Computed values

| Formula | System | Method | Remark | Initial-state Zn 1s binding-energy shift (relative to its element's mean in the defect-free film) [eV] | Initial-state Zn 1s binding-energy shift (relative to the same atom without the defect) [eV] |
|---|---|---|---|---|---|
| amorphous In-Ga-Zn-O (In:Ga:Zn = 5:1:3) | Zn atom (bonded to 4 O; 3.03 Å from the defect) at interstitial H (charge +1; as a hydroxyl; nearest metals Zn at 2.6 Å, In at 2.8 Å, Zn at 2.8 Å, In at 2.9 Å and Ga at 3.0 Å) | DFT-r2SCAN | not checked against measurements; a learned potential made the glass; includes a lasting rearrangement of the glass; without the cell's charged background, about 0.2 eV higher per unit of positive charge; with the core hole its sign may differ | 0.01 | 0.03 |